{"formula": "wurtzite GaN", "case": "Zn dopant on a Ga site neighboring an In dopant on a Ga site, charge 0, spin 1/2, about Cs symmetry, nucleus: Ga with 4 N at 1.93 to 1.96 Å, 5.04 Å from the atom with the most spin, mean of 2 alike", "xc": "HSE06", "remark": "the isotropic part lacks core polarization", "gallium-69 contact hyperfine constant [MHz]": -16.3, "anisotropic part (A∥ − a_iso)/2 of the ⁶⁹Ga hyperfine interaction [MHz]": 2.30}
{"formula": "beta-Ga2O3", "case": "Bi dopant on a Ga site, charge +1, spin 1/2, on the Ga site with 6 O at a mean 2.00 Å, about Cs symmetry, nucleus: Ga with 4 O at 1.81 to 1.85 Å, 3.44 Å from the atom with the most spin, mean of 2 alike", "xc": "PBEsol on HSE06 geometries", "remark": "the isotropic part lacks core polarization", "gallium-69 contact hyperfine constant [MHz]": 31.7, "anisotropic part (A∥ − a_iso)/2 of the ⁶⁹Ga hyperfine interaction [MHz]": 2.00}